Calculated properties

crystal  case  theory  remark  result
gas-phase dissociation Pt(MeCp)Me2(NH2) → Pt(MeCp)Me2 + NH2  -  B2GP-PLYP-D3(BJ)//ωB97X-D3(BJ)  not checked against measurements  BDE(0 K) 2.19 eV
amorphous indium-gallium oxide (2:1 In:Ga)  O atom (neighbours Ga at 1.85 Å (which has 5 O), Ga at 2.05 Å (5 O), In at 2.18 Å (6 O), In at 2.29 Å (7 O)), quenched sample no. 4, free of defects, convolved with a 1 eV broadening function, energies calibrated on the observed peak of ZnO  LAK with a full core hole on r²SCAN geometries  not checked against measurements; a learned potential made the glass  oxygen K-edge photoabsorption cross section at peak 1 of 2 0.88 Mb; oxygen K-edge photoabsorption cross section at peak 2 of 2 1.00 Mb